First-principles data

At the r²SCAN+D3(BJ) level, Al2S3 (C2/m) (-2% biaxial strain in the (001) plane) shows a frequency of the lowest Γ-point optical mode (negative values denote imaginary frequencies) of 68.23 cm⁻¹. At the DFT (PBEsol) level, zinc-blende Sn<sub>0.5</sub>Ge<sub>0.5</sub> shows a V/N of 28.5 Å³ per atom. At the DFT (r2SCAN) level, InGa3As4 (P-43m) shows a V/N of 24.1 Å³ per atom. At the hybrid DFT (HSE06) level, orthorhombic ordered Ga<sub>0.75</sub>Al<sub>0.25</sub>P<sub>0.5</sub>Sb<sub>0.5</sub> (Cmm2) (+1.5% uniaxial strain along [001]) shows a frequency of the lowest Γ-point optical mode (negative values denote imaginary frequencies) of 72.15 cm⁻¹.